First-principles data

Zr2VIn3 (space group R-3m), on the lattice of Zr2VAl3 by PBEsol+DMFT → largest paramagnetic-state d-shell local moment at long times 1.093 μ_B, max. instantaneous d moment 2.195 μ_B, quasiparticle mass enhancement 1/Z 1.741
Heusler Co2MnGa (space group Fm-3m), +2% biaxial strain in the (111) plane by PBEsol+DMFT → largest paramagnetic-state d-shell local moment at long times 3.363 μ_B, max. instantaneous d moment 3.561 μ_B
Ca2MnO2Cl2 (space group I4/mmm) by PBEsol+DMFT → largest paramagnetic-state d-shell local moment at long times 4.750 μ_B, max. instantaneous d moment 4.776 μ_B
RhIn (space group P6_3/mmc) by PBEsol+DMFT → largest paramagnetic-state d-shell local moment at long times 0.058 μ_B, max. instantaneous d moment 1.118 μ_B, quasiparticle mass enhancement 1/Z 1.127
MgLu2RhO6 (space group R-3) by PBEsol+DMFT → largest paramagnetic-state d-shell local moment at long times 0.806 μ_B, max. instantaneous d moment 1.406 μ_B
BaLa2Ru (space group R3m) by PBEsol+DMFT → largest paramagnetic-state d-shell local moment at long times 0.033 μ_B, max. instantaneous d moment 1.450 μ_B, quasiparticle mass enhancement 1/Z 1.022
Sr2FeO2F2 (space group I4/mmm) by PBEsol+DMFT → largest paramagnetic-state d-shell local moment at long times 3.796 μ_B, max. instantaneous d moment 3.827 μ_B
NbVCo10 (space group C2/m) by PBEsol+DMFT → largest paramagnetic-state d-shell local moment at long times 0.574 μ_B, max. instantaneous d moment 1.894 μ_B, quasiparticle mass enhancement 1/Z 1.845
Ni2Ga2Sn (space group P-3m1), -4.5% biaxial strain in the (0001) plane, other dimensions held by PBEsol+DMFT → largest paramagnetic-state d-shell local moment at long times 0.021 μ_B, max. instantaneous d moment 0.929 μ_B, quasiparticle mass enhancement 1/Z 1.093
VPt (space group Pm-3m) by PBEsol+DMFT → largest paramagnetic-state d-shell local moment at long times 1.672 μ_B, max. instantaneous d moment 2.419 μ_B, quasiparticle mass enhancement 1/Z 2.547
Ta2Ni (space group I4/mmm) by PBEsol+DMFT → largest paramagnetic-state d-shell local moment at long times 0.059 μ_B, max. instantaneous d moment 1.040 μ_B, quasiparticle mass enhancement 1/Z 1.086
W5Fe (space group P4/mmm) by PBEsol+DMFT → largest paramagnetic-state d-shell local moment at long times 1.781 μ_B, max. instantaneous d moment 2.267 μ_B